Computed values

We ran PBEsol ΔSCF on r²SCAN geometries on Al-site Li (Li_Al) in α-alumina (No. 167) (charge -2, atom: Al with 6 O at 1.88 to 1.94 Å, 2.7 Å from the defect) (remark: such values missed their lab check, which had only other elements) and found that its core-level Al 2p binding-energy shift (relative to the perfect crystal) is -1.18 eV.